Simulation summary

crystal & case & method & remark & result \\
\hline
clean GaN(10$\bar{1}$0) surface & reaction NH3(g) → NH2* + H* (dissociative adsorption; NH2 goes to the B atom and H to the N atom) at two bonded surface atoms (bare B and bare N), surface supercell of 1.32 nm² & RPBE//r2SCAN+rVV10 & r2SCAN+rVV10 missed its lab check on barriers; a higher saddle may lie on the way; the adsorbed state is at another site & E$_{a}$ from the adsorbed state 1.76 eV \\
SiO$_{2}$(101) surface in the α-cristobalite phase with a silanol number of 4.9 OH/nm² (single silanols) & etch step (*O)HfF3 + H2O(g) → *OH + HfF3(OH)(g) (H2O breaking the last Hf-O back bond; once the site has reacted with 2 HF; Hf in place of the reacting Si atom; the site also has a dative bond to *OH), in-plane cell area of 1.63 nm² & HSE06-D3(BJ)//r2SCAN+rVV10 & r2SCAN+rVV10 missed its lab check on barriers; a higher saddle may lie on the way; a lower path may exist; the products lie above the transition state; the reference surface relaxed to a lower form; the saddle covers only part of the step & E$_{a}$ (from the adsorbed state) 1.22 eV; transition-state energy minus the sum of the isolated reactant energies 0.46 eV; overall barrier height (greatest energy of any state above any preceding one, desorption steps included) 2.19 eV \\
Si(111) with a monolayer of H (one on each outermost Si atom) & etch step (*Si)2SiI2 + HI(g) → (*Si)SiI3 + *SiH (HI breaking the Si-Si back bond; once the site has reacted with 1 HI), in-plane cell area of 1.15 nm² & HSE06-D3(BJ)//r2SCAN+rVV10 & r2SCAN+rVV10 missed its lab check on barriers; a higher saddle may lie on the way; other bonds change too & E$_{a}$ (from the adsorbed state) 1.86 eV; transition-state energy minus the sum of the isolated reactant energies 1.50 eV; back-reaction barrier from an intermediate 1.31 eV; largest energy rise from any state to a later one on the reaction profile (overall barrier) 1.86 eV \\
otherwise H-covered Ge(001) with a (2×1) reconstruction & reaction Si2H5* → SiH* + SiH4(g) (elimination from an adsorbed fragment; the group's SiH3 leaves with one of its own H atoms) at the two atoms of one dimer (Ge-Si2H5 and Ge-H), surface supercell of 2.56 nm² & RPBE//r2SCAN+rVV10 & not checked against measurements & E$_{act}$, greatest rise from an energy minimum to a first-order saddle point 1.89 eV \\
amorphous Si3N4 with 4.3 NH2 and 4.3 NH per nm² & etch step (*N)SiF3 + HF(g) + HF(g) → *NH + HF(g) + SiF4(g) (HF breaking the last Si-N back bond, with a second HF as the proton's relay; once the site has reacted with 2 HF), Si site with initial d(Si–F) = 1.58, 1.58, 1.58 Å and d(Si–N) = 1.67 Å, 1.16 nm² supercell & rev-vdW-DF2//r2SCAN+rVV10 & r2SCAN+rVV10 missed its lab check on barriers; a higher saddle may lie on the way; its edge-sharing tetrahedra may be unusually reactive; one patch of a glass that a learned potential made; one site of one small amorphous model; the surface is metastable, as it has a lower form & E$_{a}$ from the adsorbed state 1.40 eV; relative energy of the transition state, with the separated reactants as zero -0.26 eV; reverse reaction barrier with the products still adsorbed 0.80 eV; overall barrier height with desorption, max(E$_{j}$ − E$_{i}$) for state j after state i 1.50 eV \\
LiF(100) slab & ligand transfer F* + SiCl4 → Cl* + SiFCl3, which hands Cl to a top Li atom (originally bonded to 5 F), cell area 1.18 nm² & RPBE//r2SCAN+rVV10 & r2SCAN+rVV10 missed its lab check on barriers; a higher saddle may lie on the way; a lower path may exist; the saddle covers only a later part of the step & E$_{a}$ from the adsorbed state 1.06 eV; relative energy of the transition state, with the separated reactants as zero 1.33 eV; overall barrier height with desorption, max(E$_{j}$ − E$_{i}$) for state j after state i 1.33 eV \\
α-Al$_{2}$O$_{3}$(0001) hydroxylated to 15.3 bridging OH/nm² & reaction O-H* + (O)2Zr(NMe2)2* → (O)3Zr(NMe2)* + HNMe2 (later ligand exchange; following O-H* + Zr(NMe2)4 → O-Zr(NMe2)3* + HNMe2 and then O-H* + O-Zr(NMe2)3* → (O)2Zr(NMe2)2* + HNMe2; the grafted Zr is bonded to two O and one OH of the surface), simulation cell of area 1.37 nm² & rev-vdW-DF2//r2SCAN+rVV10 & r2SCAN+rVV10 missed its lab check on barriers & barrier height ΔE‡ 0.04 eV; E(TS) − E(adsorbed products) 0.94 eV; overall kinetic barrier (largest E$_{later}$ − E$_{earlier}$ over all pairs of states, counting desorption) 0.97 eV \\
clean (111) surface of Cu & reaction SiH3(NiPr2) → SiH3* + NiPr2* (dissociative adsorption), surface supercell of 0.88 nm² & RPBE//r2SCAN+rVV10 & r2SCAN+rVV10 missed its lab check on barriers & E$_{a}$ from the adsorbed state 1.31 eV; ΔE‡ measured from the infinitely separated reactants 2.36 eV; reverse activation energy 0.48 eV; maximum uphill energy along the reaction pathway, from any state to any later one 2.36 eV \\
hydroxylated bixbyite In$_{2}$O$_{3}$(111) with 3.4 bridging OH/nm² & reaction O-H* + MgCp2 → O-Mg(C5H5)* + CpH (first ligand exchange), surface supercell of 1.78 nm² & RPBE//r2SCAN+rVV10 & r2SCAN+rVV10 missed its lab check on barriers; a higher saddle may lie on the way; a lower path may exist & E$_{a}$ from the adsorbed state 0.75 eV; ΔE‡ measured from the infinitely separated reactants 1.18 eV; reverse activation barrier measured from the adsorbed final state 1.67 eV; overall kinetic barrier for reaction and desorption (largest cumulative climb between any state and a later one) 1.18 eV \\
bare m-WO$_{3}$(001) surface & etch step CHF3(g) → CHF2 (on 1 O) + F (on 1 W) (CHF3 breaking its C-F bond), cell area 1.08 nm² & ωB97M-V//r2SCAN+rVV10 & not checked against measurements; a lower path may exist & E$_{a}$ from the adsorbed state 1.75 eV; relative energy of the transition state, with the separated reactants as zero 1.24 eV; reverse activation energy 1.59 eV; effective activation energy E$_{a}$,eff (largest uphill climb from any state to a later one) 1.75 eV \\
bare In0.5Ga0.5As(110) & etch step (*As)2(*AsBr)InBr → the surface without it + InBr(g) (InBr leaving; once the site has reacted with 1 Br2), 1.46 nm² cell & RPBE//r2SCAN+rVV10 & not checked against measurements; it's only for a move to another site; the alloy is an ordered stand-in; the saddle may be that of another motion & ΔE‡ 1.75 eV; reverse reaction barrier with the products still adsorbed 0.91 eV; overall barrier height with desorption, max(E$_{j}$ − E$_{i}$) for state j after state i 1.75 eV \\
Ta$_{2}$O$_{5}$ with an amorphous structure & reaction Ta-O + CH3OH → Ta-OCH3 + H-O of one molecule with one Ta-O bond, scission of a representative 2.03 Å bond, with 6 O around the attacked tantalum and 3 Ta around the leaving oxygen, whose other bonds lie 130° and 135° from it & rev-vdW-DF2 on r2SCAN+rVV10 geometries & barely checked against measurements; a learned potential made the glass; other bonds change too; probably about 0.2 eV too low, to judge by coupled cluster on molecules; the search is unsure in glasses with a metal; includes the molecule's move from another atom, where it may react more easily; the attacked bond doesn't fully break & reaction barrier measured from the molecule's most stable state beside the bond 1.47 eV \\
otherwise uncovered (110) surface of GaAs & reaction CH3* + H* → CH4(g) (recombinative desorption) at two top atoms that face each other across a trough (Ga-CH3 and As-H), surface supercell of 1.35 nm² & rev-vdW-DF2//r2SCAN+rVV10 & r2SCAN+rVV10 missed its lab check on barriers & forward reaction barrier, E$_{a}$,fwd 1.06 eV; reverse activation barrier measured from the adsorbed final state 1.87 eV \\
hydroxylated wurtzite-structure ZnO(10$\bar{1}$0) slab with 3.0 on-top OH, 3.0 bridging OH and 3.0 H$_{2}$O per nm² & reaction O-H* + GaMe3 → O-GaMe2* + CH4 (first ligand exchange), surface supercell of 1.34 nm² & HSE06-D3(BJ)//r2SCAN+rVV10 & r2SCAN+rVV10 missed its lab check on barriers & E$_{a}$ from the adsorbed state 0.76 eV; ΔE‡ measured from the infinitely separated reactants -0.23 eV; reverse activation barrier measured from the adsorbed final state 2.07 eV; overall kinetic barrier for reaction and desorption (largest cumulative climb between any state and a later one) 0.76 eV \\
(100) surface of Si$_{0.5}$Ge$_{0.5}$ in the 2×1 reconstruction with one H at each end of every dimer & etch step (*Ge)2(*SiH)Ge• + SF4(g) → (*Ge)2(*SiH)GeF + SF3(g) (the dangling bond taking F from SF4), in-plane cell area of 1.22 nm² & r2SCAN+rVV10 & this method missed its lab check on barriers; one random arrangement of the alloy; semilocal DFT tends to lower or remove radicals' barriers & E$_{a}$ (from the adsorbed state) 0.48 eV; transition-state energy minus the sum of the isolated reactant energies -0.04 eV; E(TS) − E(adsorbed products) 1.13 eV; overall barrier height (greatest energy of any state above any preceding one, desorption steps included) 0.48 eV \\
W(110) with a terrace F coverage of 0.9 nm⁻² & etch step *WF4 + *F → WF5(g) (the W is an adatom, and takes F from the terrace), cell area 1.13 nm² & RPBE//r2SCAN+rVV10 & not checked against measurements; a higher saddle may lie on the way & activation energy from an intermediate 0.88 eV \\
otherwise clean InSb(110) & reaction H2(g) + Cl* → H* + HCl(g) (exchange with a surface group; the molecule's H atom bonds to the surface group's Cl atom, and the rest of the molecule stays on the surface) at a surface In atom, a neighbouring Sb bears H, 1.80 nm² cell & HSE06-D3(BJ)//r2SCAN+rVV10 & not checked against measurements & E$_{a}$ from the adsorbed state 0.96 eV; ΔE‡ measured from the infinitely separated reactants 0.84 eV; reverse activation barrier measured from the adsorbed final state 0.10 eV; overall kinetic barrier for reaction and desorption (largest cumulative climb between any state and a later one) 1.40 eV \\
HfF4(100) & ligand transfer F* + TiCl4 → Cl* + TiFCl3, which hands Cl to a top Hf atom (originally bonded to 6 F; already with 2 Cl in place of as many F), 1.52 nm² cell & ωB97M-V//r2SCAN+rVV10 & r2SCAN+rVV10 missed its lab check on barriers; a higher saddle may lie on the way; other bonds change too; the barrier may be largely the molecule's release from another site; the saddle may be that of another motion & E$_{a}$ from the adsorbed state 0.70 eV; relative energy of the transition state, with the separated reactants as zero -0.35 eV; reverse reaction barrier with the products still adsorbed 0.31 eV; overall barrier height with desorption, max(E$_{j}$ − E$_{i}$) for state j after state i 1.52 eV \\
monolayer MoS2, with one top S in 16 missing & reaction ZnEt2 → ZnEt* + Et* (dissociative adsorption), surface supercell of 1.40 nm² & RPBE//r2SCAN+rVV10 & r2SCAN+rVV10 missed its lab check on barriers & E$_{a}$ from the adsorbed state 1.77 eV; ΔE‡ measured from the infinitely separated reactants 2.14 eV; maximum uphill energy along the reaction pathway, from any state to any later one 2.17 eV \\
β-phase Ga$_{2}$O$_{3}$(010) surface after hydroxylation, with areal densities of 5.8 nm⁻² for terminal OH and 5.8 nm⁻² for bridging OH & reaction O-H* + AlMe3 → O-AlMe2* + CH4 (first ligand exchange), surface supercell of 1.37 nm² & r2SCAN+rVV10 & this method missed its lab check on barriers & E$_{a}$ from the adsorbed state 0.51 eV; ΔE‡ measured from the infinitely separated reactants -1.06 eV; reverse activation barrier measured from the adsorbed final state 2.24 eV \\
HfSiO$_{4}$ with an amorphous structure & reaction Hf-O + H2S → Hf-SH + H-O of one molecule with one Hf-O bond, bond with min. E$_{TS}$ among those tested & PBE0-D3(BJ) on r2SCAN+rVV10 geometries & barely checked against measurements; a learned potential made the glass; probably about 0.2 eV too low, to judge by coupled cluster on molecules; the search is unsure in glasses with a metal; the attacked bond doesn't fully break; a higher saddle may lie on the way & reaction barrier measured from the molecule's most stable state beside the bond 0.74 eV \\
adsorbate-free zinc-blende ZnS(110) surface & etch step CH3Cl(g) → CH3 (on 1 S) + Cl (on 1 Zn) (CH3Cl breaking its C-Cl bond), cell area 1.22 nm² & HSE06-D3(BJ)//r2SCAN+rVV10 & not checked against measurements & E$_{a}$ from the adsorbed state 1.11 eV; relative energy of the transition state, with the separated reactants as zero 0.51 eV; reverse activation energy 1.15 eV; effective activation energy E$_{a}$,eff (largest uphill climb from any state to a later one) 1.11 eV \\
hydroxylated hexagonal La$_{2}$O$_{3}$(0001) surface with 10.0 OH/nm² & reaction O-H* + InMe3 → O-InMe2* + CH4 (first ligand exchange), surface supercell of 1.20 nm² & rev-vdW-DF2//r2SCAN+rVV10 & r2SCAN+rVV10 missed its lab check on barriers & E$_{a}$ from the adsorbed state 0.75 eV; ΔE‡ measured from the infinitely separated reactants -0.55 eV \\
bare cubic TaN(100), distorted & reaction MoO2Cl2 → MoO2Cl* + Cl* (dissociative adsorption), surface supercell of 1.54 nm² & r2SCAN+rVV10 & this method missed its lab check on barriers; its electronic state is in doubt; other bonds change too; the ideal slab's distortion is peculiar to this cell; the saddle may be that of another motion & E$_{a}$ from the adsorbed state 1.03 eV; ΔE‡ measured from the infinitely separated reactants -5.73 eV; reverse activation energy 0.01 eV \\